crystal  space group  system  method  remark  result  measured
Ni3C  P6322  +2.25% biaxial strain in the (10-10) plane  r²SCAN  -  electronic DOS in a window of about ±0.2 eV centered on the Fermi energy 0.620 states/eV per atom; E(ε) − E(0) 8.525 meV/atom; mean in-plane normal stress in the tension-positive convention 6.315 GPa  -
CSi7  No. 6  +3% (100) biaxial strain, out-of-plane dimension fixed  r²SCAN  -  average distance from each atom to its closest neighbor 2.171 Å; distance from silicon to the closest atom in its first coordination shell 1.959 Å; first-shell Si bond distance (max.) 2.514 Å  -
Gd2MoO6  No. 121  -  r²SCAN  -  volume per atom 14.8 Å3/atom  -
CsH3Sr  No. 221  under uniaxial strain of +2% in the [001] direction, other dimensions fixed  PET-OMat-S (machine-learned potential)  -  E(ε) − E(0) 1.215 meV/atom; uniaxial stress (+ tensile, − compressive) 0.806 GPa  -
Br6CsKU  No. 216  -  r²SCAN  doubtful  electronic DOS in a window of about ±0.2 eV centered on the Fermi energy 0.946 states/eV per atom; spin polarisation in the vicinity of the Fermi level 100 %  -
YIrAl6  P4/mmm  -  vdW-DF2  -  formation energy from the elements -0.56 eV/atom  -
PPbPd5  No. 123  -  HSE  doubtful: it includes the strain energy of another functional's geometry  formation energy from the elements -0.61 eV/atom  -
Al2CuInO4  No. 187  -2.25% strain applied along the [11-20] axis  r²SCAN  without LO-TO splitting  highest-frequency Γ mode without LO–TO splitting 819 cm-1  -
Ni3Au2AgSb2  Amm2  -  OFR2  doubtful: it includes the strain energy of another functional's geometry  formation energy from the elements 0.11 eV/atom  -
GeMn2Si  No. 4  (001) biaxial strain, ε = -1.6%  r²SCAN  doubtful  E(ε) − E(0) 6.612 meV/atom; mean in-plane normal stress in the tension-positive convention -5.393 GPa  -
Ta6GaAl  P-6m2  -  HSEsol  -  electronic DOS in a window of about ±0.2 eV centered on the Fermi energy 0.906 states/eV per atom  -
AuPdIn2  P3m1  -  GGA-PBEsol  -  volume per atom 19.7 Å3/atom  -
Al2CoCu3Hf2  No. 156  -  r2SCAN+rVV10  -  electronic DOS in a window of about ±0.2 eV centered on the Fermi energy 0.481 states/eV per atom  -
FeO6RuSr2  No. 12  -  HSE  -  first-shell O bond distance (max.) 2.000 Å  -
γ-O2Te  No. 19  under uniaxial strain of +2% in the [001] direction, other dimensions fixed  r²SCAN  -  lowest photon energy hν with α ≥ 10 μm⁻¹ 3.875 eV; reflectance (589 nm) 15.04 %; index of refraction at 589 nm 2.267; extinction coefficient k at 589 nm 0.000; index of refraction at 193 nm 2.163; extinction coefficient k at 193 nm 1.296  unstrained O2Te (P41212): refractive index = 2.26 (at 633 nm)
Mg2ZnHgTe4  Amm2  -  r²SCAN  -  m_h* (harmonic average over directions) 0.247 m₀; relative energy E_rel (reference: Pm ordering) -0.376 meV/atom  -
Cu3NiRu5  No. 44  (001) biaxial strain, ε = +1%  r²SCAN  -  volume per atom 12.8 Å3/atom  -
HgPb3S4  No. 1  -  GGA-PBEsol  -  volume per atom 25.2 Å3/atom  -
B2PSb  No. 160  -  PET-OMAD-S (machine-learned potential)  -  bulk modulus B_0 128 GPa  -
AuCuO  No. 11  (100) biaxial strain, ε = -0.5%  HSE  -  volume per atom 15.4 Å3/atom  -
Pt4Se  No. 114  -  HSEsol  -  calculated bandgap 0.00 eV  -
Pt5Cu7  Cmmm  -  HSE12s  -  calculated bandgap 0.00 eV  -
C14H4Te12  No. 2  -  HSE06+D3(BJ)  -  calculated min. direct gap 0.931 eV  -
Al2Hf5N3  No. 166  -1% strain applied along the [11-20] axis  HSE  -  electronic DOS in a window of about ±0.2 eV centered on the Fermi energy 0.264 states/eV per atom  -